{"formula": "orthorhombic perovskite NaPaO3 (001)", "xc": "r²SCAN+rVV10", "surface energy [J/m2]": 1.2}
{"formula": "Mg3Au", "sg": "P63/mmc", "case": "(20-23) surface", "xc": "r²SCAN", "surface energy [J/m2]": 1.0}
{"formula": "Ir2Be", "sg": "I4/mcm", "case": "(101) surface", "xc": "PBE", "surface energy [J/m2]": 2.4}
{"formula": "Mo5N6 (11-22)", "sg": "P63/mcm, hexagonal", "xc": "r²SCAN", "surface energy [J/m2]": 2.7}
{"formula": "Ba2NiSi (10-10)", "sg": "P-6m2, hexagonal", "xc": "r²SCAN", "surface energy [J/m2]": 0.5}
{"formula": "AcPd2Al (0001)", "sg": "R-3m, rhombohedral", "xc": "r²SCAN", "surface energy [J/m2]": 1.2}
{"formula": "ThGeS", "sg": "I4/mmm", "case": "(001) surface", "xc": "r²SCAN+rVV10", "surface energy [J/m2]": 0.8}
{"formula": "Na3PtAu11Pb3 (01-11)", "sg": "P3m1, trigonal", "xc": "r²SCAN", "surface energy [J/m2]": 0.6}
{"formula": "TiNb3Cu2", "sg": "P4mm", "case": "(001) surface", "xc": "r²SCAN", "surface energy [J/m2]": 2.1}
{"formula": "La2NiSb", "sg": "Pnma", "case": "(001) surface", "xc": "r²SCAN", "surface energy [J/m2]": 0.8}
{"formula": "LiYPtPb", "sg": "F-43m", "case": "(331) surface", "xc": "r²SCAN", "remark": "may be polar", "surface energy [J/m2]": 1.0}
{"formula": "CrBe3 (110)", "sg": "Pm-3m, cubic", "case": "spin-paired calculation", "xc": "PBE", "surface energy [J/m2]": 3.5}
{"formula": "In3SnBr5", "sg": "P-1", "case": "(010) surface", "xc": "r²SCAN+rVV10", "surface energy [J/m2]": 0.2}
{"formula": "epsilon-tantalum mononitride (11-22)", "sg": "P-62m, hexagonal", "xc": "r²SCAN+rVV10", "surface energy [J/m2]": 3.1}
{"formula": "NiPt2Zn (101)", "sg": "P4/mmm, tetragonal", "xc": "PBE", "surface energy [J/m2]": 1.7}
{"formula": "MgNiSi", "sg": "Pnma", "case": "(011) surface, no spin", "xc": "r²SCAN", "surface energy [J/m2]": 1.5}